Calculated properties

SrLaMn2O6 [I-42m] | r2SCAN+U | fractional change in magnetic moment per fractional change in volume 0.46 | bulk modulus (K) 181 GPa
orthorhombic perovskite thulium nickelate | r2SCAN+U (remark: 4f moments left out) | fractional change in magnetic moment per fractional change in volume 1.07 | bulk modulus (K) 196 GPa
Co2CrSi [Fm-3m] | r2SCAN | fractional change in magnetic moment per fractional change in volume 0.24 | bulk modulus (K) 243 GPa
Fe3Pt2 [P4/mmm] | r2SCAN | fractional change in magnetic moment per fractional change in volume 0.39 | bulk modulus (K) 208 GPa
Fe$_{5}$Si [No. 65] | r2SCAN | fractional change in magnetic moment per fractional change in volume 0.83 | bulk modulus (K) 160 GPa
Ag$_{6}$NiF$_{12}$ [No. 148] | r2SCAN+U | fractional change in magnetic moment per fractional change in volume 0.11 | bulk modulus (K) 68.8 GPa
Ti2Ni9Pt [P4/mmm] | r2SCAN | fractional change in magnetic moment per fractional change in volume 4.27 | bulk modulus (K) 216 GPa
NbMn$_{4}$Sn [No. 216] | r2SCAN | fractional change in magnetic moment per fractional change in volume 2.10 | bulk modulus (K) 84.5 GPa
Sc$_{5}$PdIn$_{4}$ [No. 123] | r2SCAN | fractional change in magnetic moment per fractional change in volume -0.11 | bulk modulus (K) 76.9 GPa
Y$_{4}$FeAg [No. 15] | r2SCAN | fractional change in magnetic moment per fractional change in volume 0.89 | bulk modulus (K) 46.1 GPa
FeIr4ZnGa2 [P4/mmm] | r2SCAN | fractional change in magnetic moment per fractional change in volume 0.30 | bulk modulus (K) 250 GPa
LaAgAs [No. 194] | r2SCAN | fractional change in magnetic moment per fractional change in volume 4.61 | bulk modulus (K) 75.9 GPa